Within r²SCAN, a Ga atom (with a share of the trapped electrons; neighbours O at 1.84, 1.84 and 1.94 Å; nearest metal Ga at 2.60 Å; 2.92 Å from the defect) at an O vacancy holding one H (charge -1; as H on metal; the missing O was bonded to 1 In, 1 Ga and 1 Zn; nearest metals Zn at 2.0 Å, In at 2.1 Å, Ga at 2.2 Å, Ga at 2.6 Å and Ga at 2.9 Å) in InGaZnO4 in the amorphous state (remark: a learned potential made the glass; it may ionize in a larger cell; metals trap two of the electrons, and in HSE06 such forms are almost never as stable as charge +1) is found to have a Δns in the atomic sphere relative to the same atom without the defect of 0.07.